First-principles data

Crystal & System & Method & Remark & s-projected atomic spin population (PAW sphere) [electrons] & p-orbital spin population in the atom's PAW sphere [electrons] & net spin of d character in the atom's projector augmented-wave sphere [electrons] \\
\hline
low-density a-InGaZnO4 model with ρ = 5.24 g·cm⁻³ & Zn atom (neighbours O at 1.93, 1.94 and 1.98 Å; H at 1.71 Å; nearest metal Zn at 2.87 Å; 1.71 Å from the defect) at an O vacancy holding one H (charge 0; as H on metal; the missing O was bonded to 2 Ga and 1 Zn; nearest metals Zn at 1.6 Å, Ga at 1.9 Å, Ga at 2.7 Å, Zn at 2.8 Å and Zn at 3.6 Å) & LAK on r²SCAN geometries & a learned potential made the glass; this form is never the stable one in HSE06 & 0.006 & 0.009 & 0.004 \\